Computed values

formula & functional & nearest-neighbour Al_ads–Cu_surf distance [Å] & shortest Al_ads–Al_surf distance [Å] & nearest-neighbour N_ads–Al_surf distance [Å] & intramolecular Al–N bond length of the adsorbed species [Å] & intramolecular C–N bond length of the adsorbed species [Å] \\
\hline
Al(N(CH3)2) adsorbed on Al/Cu-terminated η2-CuAl(001) (axes b < c < a) & rev-vdW-DF2 & 2.52 & 2.58 & 2.02 & 1.96 & 1.48 \\